Q: What does r2SCAN+rVV10 shifted to the HSE06 gap give for NdYNBr₃ in C2/m, monoclinic?
A: The refractive index at 589 nm (at 21° from a) is 2.09, the refractive index at 589 nm (along b) is 2.14 and the refractive index at 589 nm (at 51° from c) is 2.17.

Task: estimate the r2SCAN+rVV10 shifted to the HSE06 gap result for SrSnTe₂ in R-3m, rhombohedral.
Answer: refractive index at 589 nm (across c) 4.29 and refractive index at 589 nm (along c) 3.76

Q: What does r2SCAN+rVV10 shifted to the HSE06 gap give for NaAuThTe₃ in Cmcm, orthorhombic?
A: The refractive index at 589 nm (along a) is 3.83, the refractive index at 589 nm (along b) is 3.41 and the refractive index at 589 nm (along c) is 3.67.

Task: estimate the r2SCAN+rVV10 shifted to the HSE06 gap result for C₁₂H₁₆N₂O₄Se in C2, monoclinic.
Answer: refractive index at 589 nm (along c) 1.61, refractive index at 589 nm (along b) 1.77 and refractive index at 589 nm (along a) 1.84

Task: estimate the r2SCAN+rVV10 shifted to the HSE06 gap result for Rb₂Pu₂HfSe₆ in C2/m, monoclinic.
Answer: refractive index at 589 nm (nearly perpendicular to the ab plane) 2.18, refractive index at 589 nm (at 4° from a) 2.61 and refractive index at 589 nm (along b) 2.68

Task: estimate the r2SCAN shifted to the HSE06 gap result for ThRuH₆ in R-3m, rhombohedral.
Answer: refractive index at 589 nm (across c) 2.92 and refractive index at 589 nm (along c) 2.98

Q: What does r2SCAN shifted to the HSE06 gap give for Na4Li5(BO3)3 in C2/c?
A: The refractive index at 589 nm (at 33° from a) is 1.55, the refractive index at 589 nm (along b) is 1.55 and the refractive index at 589 nm (at 16° from c) is 1.57.

Task: estimate the r2SCAN shifted to the HSE06 gap result for LiCuF4 in C2/m.
Answer: refractive index at 589 nm (at 34° from a) 1.43, refractive index at 589 nm (at 43° from c) 1.86 and refractive index at 589 nm (along b) 1.86

Q: What does r2SCAN+rVV10 shifted to the HSE06 gap give for C15H21BrO in P21?
A: The refractive index at 589 nm (at 33° from c) is 1.66, the refractive index at 589 nm (along b) is 1.67 and the refractive index at 589 nm (at 35° from a) is 1.71.

Q: What does r2SCAN+U shifted to the HSE06 gap give for CrSO₄·3H₂O in Cc, monoclinic?
A: The refractive index at 589 nm (nearly perpendicular to the bc plane) is 1.55, the refractive index at 589 nm (along b) is 1.56 and the refractive index at 589 nm (at 7° from c) is 1.57.

Task: estimate the r2SCAN+rVV10 shifted to the HSE06 gap result for Ba3HfS5 in I4/mcm.
Answer: refractive index at 589 nm (across c) 2.42 and refractive index at 589 nm (along c) 2.44

Task: estimate the r2SCAN+U shifted to the HSE06 gap result for Al2CrO5 in Cmcm.
Answer: refractive index at 589 nm (along a) 1.99, refractive index at 589 nm (along b) 2.07 and refractive index at 589 nm (along c) 2.29

Q: What does r2SCAN+rVV10 shifted to the HSE06 gap give for C₁₆H₁₃BrO₄ in P-1, triclinic?
A: The refractive index at 589 nm (at 18° from b) is 1.71, the refractive index at 589 nm (at 22° from c) is 1.73 and the refractive index at 589 nm (at 26° from a) is 2.14.

Task: estimate the r2SCAN+rVV10 shifted to the HSE06 gap result for InGeAsS in P3m1, trigonal.
Answer: refractive index at 589 nm (across c) 3.82 and refractive index at 589 nm (along c) 3.96

Task: estimate the r2SCAN shifted to the HSE06 gap result for CuAu-ordered Ga2AsP in P-4m2.
Answer: refractive index at 589 nm (across c) 3.54 and refractive index at 589 nm (along c) 3.55

Task: estimate the r2SCAN+rVV10 shifted to the HSE06 gap result for C₈H₁₆FeN₄Na₂O₄S₂ in P2₁/c, monoclinic.
Answer: refractive index at 589 nm (at 24° from a) 1.66, refractive index at 589 nm (at 46° from c) 1.70 and refractive index at 589 nm (along b) 1.73

Task: estimate the r2SCAN shifted to the HSE06 gap result for HgPdTeO₆ in P-31c, trigonal.
Answer: refractive index at 589 nm (across c) 2.72 and refractive index at 589 nm (along c) 2.44

Q: What does r2SCAN shifted to the HSE06 gap+SOC give for Rb₂TlNpO₆ in I4/mmm, tetragonal?
A: The refractive index at 589 nm (across c) is 2.11 and the refractive index at 589 nm (along c) is 2.19.

Task: estimate the r2SCAN+rVV10 shifted to the HSE06 gap result for CH₆LiN₅O₅ in P2₁/c, monoclinic.
Answer: refractive index at 589 nm (at 11° from c) 1.50, refractive index at 589 nm (along b) 1.69 and refractive index at 589 nm (at 20° from a) 1.77

Q: What does r2SCAN+rVV10 shifted to the HSE06 gap give for CaLaAgTe2Se in Cmcm?
A: The refractive index at 589 nm (along a) is 3.43, the refractive index at 589 nm (along b) is 3.57 and the refractive index at 589 nm (along c) is 3.23.

Task: estimate the r2SCAN shifted to the HSE06 gap result for K2Mg(SeO4)2·6H2O in P21/c.
Answer: refractive index at 589 nm (nearly perpendicular to the bc plane) 1.54, refractive index at 589 nm (along b) 1.54 and refractive index at 589 nm (at 3° from c) 1.55

Q: What does r2SCAN+U shifted to the HSE06 gap give for CaNiPdO₄ in Imma, orthorhombic?
A: The refractive index at 589 nm (along a) is 2.34, the refractive index at 589 nm (along b) is 2.58 and the refractive index at 589 nm (along c) is 2.58.

Q: What does r2SCAN shifted to the HSE06 gap give for Ag₂ScInS₄ in I-4, tetragonal?
A: The refractive index at 589 nm (across c) is 2.57 and the refractive index at 589 nm (along c) is 2.58.

Q: What does r2SCAN+U shifted to the HSE06 gap give for Ca₆Co₃RhO₁₂ in P-1, triclinic?
A: The refractive index at 589 nm (at 53° from a) is 0.75, the refractive index at 589 nm (at 43° from c) is 2.08 and the refractive index at 589 nm (at 33° from b) is 2.14.

Q: What does r2SCAN+rVV10 shifted to the HSE06 gap give for LiTlPo in P4/nmm, tetragonal?
A: The refractive index at 589 nm (across c) is 4.87 and the refractive index at 589 nm (along c) is 5.24.

Q: What does r2SCAN+rVV10 shifted to the HSE06 gap give for NaYSnCl6 in P-31c?
A: The refractive index at 589 nm (across c) is 1.95 and the refractive index at 589 nm (along c) is 1.93.

Task: estimate the r2SCAN+U shifted to the HSE06 gap result for K₂MoCl₄F₂ in P-1, triclinic.
Answer: refractive index at 589 nm (at 40° from c) 1.76, refractive index at 589 nm (at 39° from a) 1.85 and refractive index at 589 nm (at 35° from b) 1.92

Q: What does r2SCAN+rVV10 shifted to the HSE06 gap give for K₃Au₃Bi₂ in R-3m, rhombohedral?
A: The refractive index at 589 nm (across c) is 4.20 and the refractive index at 589 nm (along c) is 4.74.

Task: estimate the r2SCAN shifted to the HSE06 gap result for LiIr(SO₄)₂ in C2/m, monoclinic.
Answer: refractive index at 589 nm (at 42° from a) 1.81, refractive index at 589 nm (along b) 1.84 and refractive index at 589 nm (at 44° from c) 1.84

Q: What does r2SCAN+rVV10 shifted to the HSE06 gap give for KTl₂AuO₂ in Pnnm, orthorhombic?
A: The refractive index at 589 nm (along a) is 2.60, the refractive index at 589 nm (along b) is 2.76 and the refractive index at 589 nm (along c) is 2.92.

Task: estimate the r2SCAN+rVV10 shifted to the HSE06 gap result for La₄MgTe₇ in Cm, monoclinic.
Answer: refractive index at 589 nm (along b) 3.36, refractive index at 589 nm (at 36° from c) 3.38 and refractive index at 589 nm (at 20° from a) 3.54

Q: What does r2SCAN shifted to the HSE06 gap give for GaPO₂S₂ in C2, monoclinic?
A: The refractive index at 589 nm (along b) is 1.93, the refractive index at 589 nm (at 11° from c) is 1.96 and the refractive index at 589 nm (at 28° from a) is 2.07.